First-principles data

| Compound | System | Method | Remark | Oxygen-17 quadrupolar coupling C_Q [MHz] |
|---|---|---|---|---|
| a-InGaZnO4 | O atom (bonded to 1 In and 2 Ga; 3.95 Å from the defect) at an O vacancy (charge +2; the missing O was bonded to 2 In, 1 Ga and 1 Zn; nearest metals Ga at 2.2 Å, Zn at 2.4 Å, In at 2.4 Å, In at 3.0 Å and Zn at 3.4 Å) | HSE06 on r²SCAN geometries | such values missed their lab check; a learned potential made the glass | 3.74 |